{"formula": "ordered Cd₀.₆Zn₀.₄Te", "sg": "R3m", "case": "uniaxial strain ε = +3% along [112̄0]", "xc": "r²SCAN", "lowest optical phonon at the zone centre (negative if imaginary) [cm⁻¹]": 22.22}
{"formula": "Cu₂HgSiSTe₂Se", "sg": "Cm", "xc": "r²SCAN", "lowest optical phonon at the zone centre (negative if imaginary) [cm⁻¹]": 22.44}
{"formula": "YAl₃N₄", "sg": "Pmm2", "xc": "r²SCAN", "lowest optical phonon at the zone centre (negative if imaginary) [cm⁻¹]": 155.7, "mean electronic relative permittivity": 5.166, "long-wavelength refractive index (mean over directions)": 2.273}
{"formula": "Lu4SnC2Sb", "sg": "P-6m2", "xc": "HSE06", "lowest optical phonon at the zone centre (negative if imaginary) [cm⁻¹]": 42.19}